bare InP(110), surface P atom (bonded to 3 In; level with the surface's top heavy atom; one of 6 alike) | r²SCAN+rVV10 | shortest bond length P-In 2.51 Å | longest bond length P-In 2.57 Å